- defect chalcopyrite Ga₂MgSe₄: r2SCAN+rVV10 density 4.53 g cm⁻³, decomposition energy (negative if stable) -8 meV/atom, E_coh 3.59 eV per atom
- clinopyroxene MgGeO3 (C2/c): HSE n-type Fermi surface complexity factor N_v*K* from HSE06 1, m_e* (HSE06, lightest direction) 0.37 m_0, HSE06 electron effective mass along the heaviest direction 0.41 m_0, HSE06 minimum direct CB1–CB2 splitting near the CBM 2.27 eV, assured N_v*K* for electrons (HSE06) 1, assured HSE06 electron DOS effective mass 0.38 m_0
- BiBa₃As₄ (Immm, #71): r2SCAN+rVV10 cell volume per atom 33.3 Å^3/atom
- ordered HgI₁.₅Br₀.₅ (Cm, #8): r2SCAN+rVV10 density 6.36 g cm⁻³, decomposition energy (negative if stable) 4 meV/atom, E_coh 1.60 eV per atom